## corundum (alumina), complex of a Mg dopant on an Al site and a Ge dopant on an Al site, charge +1, spin 1/2, about C1 symmetry, nucleus: Al with 6 O at 1.83 to 2.01 Å, 1.85 Å from the atom with the most spin
HSE06 results
remark: HSE06, which gave the structure, may spread the hole too far; the isotropic part lacks core polarization
²⁷Al principal hyperfine constant Aii (smallest in magnitude): -20.0 MHz
principal ²⁷Al hyperfine coupling of second-largest magnitude: -22.7 MHz
largest-magnitude principal value of the ²⁷Al hyperfine tensor: -23.3 MHz

## CH3OH on C6H6-precovered Mo(110) (1.7 C6H6/nm²), slab area 1.75 × 10⁻¹⁴ cm² per cell
rev-vdW-DF2 results
net QTAIM charge on the adsorbate: -0.08 e
work function change upon adsorption, ΔΦ: -0.19 eV
wavenumber of the stiffest harmonic adsorbate mode: 3332 cm-1

## GaP (F-43m) with Al replacing 3.12% of the Ga atoms (7.7×10²⁰ cm⁻³), neutral dopants on a regular lattice, r2SCAN cell of the dopant-free crystal, SOC off
r2SCAN results
remark: not checked against measurements
valence-band shift ΔEv relative to the undoped crystal, aligned at the host cores: -0.015 eV
spectral weight PKm(k) of the valence band edge state: 100 %
fraction of the valence band edge state on aluminum: 0.4 %
dopant-induced CB edge shift (host-core reference): -0.010 eV
CBM spectral weight: 99 %
Al character of the CBM: 1.2 %

## cubic diamond (carbon), complex of substitutional N and substitutional Al, charge -1, spin 1/2, about Cs symmetry, nucleus: C with 4 C at 1.53 to 1.54 Å, 3.73 Å from the atom with the most spin, mean of 2 alike
r2SCAN on HSE06 geometries results
remark: in a test radical the isotropic part was over 25% off the all-electron value
isotropic ¹³C hyperfine coupling constant: 15.6 MHz
anisotropic ¹³C HFC A_aniso (A∥ = A_iso + 2A_aniso): 1.22 MHz

## palladium silicide [P-62m, no. 189], migration of the Mo interstitial
r2SCAN results
QTAIM (Bader) net atomic charge of Mo at the saddle point: 0.75 e
magnetic moment of Mo at the transition state: 0.27 Bohr magnetons
relaxation volume at the saddle point: 26.5 Å3
nearest molybdenum-silicon distance at the transition state: 2.39 angstrom
nearest molybdenum-palladium distance at the transition state: 2.43 angstrom

## amorphous In-Ga-O with In:Ga = 1:2, O atom (bonded to 1 In and 2 Ga; 3.99 Å from the defect) at an O vacancy with one H 4.3 Å away (charge +1; as H on metal; the missing O was bonded to 1 In and 2 Ga; the metals nearest to the vacant site are Ga at 1.9 Å, In at 2.0 Å, Ga at 2.3 Å, In at 2.9 Å and Ga at 3.5 Å)
HSE06 on r2SCAN geometries results
remark: such values missed their lab check; a learned potential made the glass
¹⁷O quadrupolar coupling constant C_Q: 4.10 MHz

## intermediate of the gas-phase ligand exchange MoO2I2 + Al(N(CH3)2)3 → MoO2(N(CH3)2)I + Al(N(CH3)2)2I, in the singlet state, with the new bonds and those yet to be cleaved
PBE0-D3(BJ)//ωB97X-D3(BJ) results
remark: not checked against measurements
enthalpy relative to the separated reactants at 298 K: -117.2 kJ/mol

## magnesium substituting for hafnium near the interface of amorphous HfO2 on amorphous InGaZn4O7, interface 1, depth 0.7 Å into a-HfO2, 5 oxygen neighbors
r2SCAN results
remark: one site in one model; shallow levels aren't counted
q(EF = E_VBM), a-InGaZn4O7: 2 e
q(EF = E_CBM), a-InGaZn4O7: -2 e

## amorphous In-Ga oxide (In:Ga = 1:5), O atom (bonded to 1 In and 2 Ga; 2.82 Å from the defect) at an O vacancy (charge +2; the missing O was bonded to 1 In and 2 Ga; nearest metals Ga at 2.5 Å, In at 2.7 Å, In at 3.4 Å, Ga at 3.6 Å and Ga at 3.7 Å)
HSE06 on r2SCAN geometries results
remark: such values missed their lab check; a learned potential made the glass; includes a lasting rearrangement of the glass
¹⁷O quadrupolar coupling constant C_Q: 5.38 MHz

## orthorhombic (Pca2_1) Hf0.5Zr0.5O2(111) ferroelectric capacitor with Ru(0001) electrodes at zero bias, 6 cation planes thick, ordered alloy, hcp Ru strained to fit the film, abrupt single-domain model, polarization counted from cubic fluorite, with Ta in place of the metal of the electrode's first plane at its top interface
TASK on r2SCAN+rVV10 geometries results
remark: not checked against measurements; an electrode reconstructed
polarisation-induced change in mean electron barrier Δφn (both interfaces, up state minus down state): -0.19 eV

## amorphous In-Ga-Zn oxide (In:Ga:Zn = 1:3:6), Ga atom (neighbours O at 1.83, 1.85 and 1.92 Å; H at 1.58 Å; nearest metal Ga at 2.94 Å; 1.58 Å from the defect) at an O vacancy holding one H (charge -1; as H on metal; the missing O was bonded to 1 Ga and 3 Zn; nearest metals Ga at 1.8 Å, Zn at 2.0 Å, Zn at 2.0 Å, Zn at 2.6 Å and In at 3.3 Å)
LAK ΔSCF on r2SCAN geometries results
remark: not checked against measurements; a learned potential made the glass; it may ionize in a larger cell; metals trap two of the electrons, and in HSE06 such forms are almost never as stable as charge +1; without the cell's charged background, about 0.2 eV higher per unit of positive charge
Ga 2p core-level binding energy shift relative to the Ga average in the defect-free film: 0.06 eV

## lone Co adatom on the Au-alloyed Ta(110) surface, with Au in 25% of top-layer sites
r2SCAN+rVV10 results
remark: the added element's arrangement is assumed
energy change when the adatom swaps with a surface atom: -0.659 eV